formula & space group & method & volume [Å³/atom] \\
\hline
Ba2Pb2ZnF10 & I4/mmm & r²SCAN & 16.0 \\
Mg$_{3}$NiSi$_{2}$ & Pmn2$_{1}$ & r²SCAN & 16.4 \\
BaY$_{2}$IrPt & Pmmn & r2SCAN+rVV10 & 28.7 \\
Rb$_{3}$FeO$_{4}$ & Fmm2 & r2SCAN+U & 19.6 \\